Compound & Case & Functional & Remark & Result \\
\hline
Si dangling bond with three Si back-bonds near the SiO$_{2}$/Si$_{0.75}$Ge$_{0.25}$(001) interface, the Si$_{0.75}$Ge$_{0.25}$ strained to Si & 0.8 Å into the Si0.75Ge0.25 from interface 2, total charge 0, reaction: Si-H + H′2 → Si-H′ + HH′ & r²SCAN+rVV10 & one path at one site in one model; the same calculation in HSE06 missed its lab check & forward barrier height 2.45 eV; reverse reaction barrier 2.45 eV; E$_{FS}$ − E$_{IS}$ 0.00 eV \\
gas-phase reaction InH2(NEt2) → InH2 + NEt2 & - & a collision-limit estimate on ωB97M(2)//PBE0-D3(BJ) & not checked against measurements & common logarithm of an upper bound on the high-pressure-limit rate constant in s⁻¹ at 200 °C -11.5; common logarithm of an upper bound on the high-pressure-limit rate constant in s⁻¹ at 300 °C -6.3; common logarithm of an upper bound on the high-pressure-limit rate constant in s⁻¹ at 400 °C -2.7 \\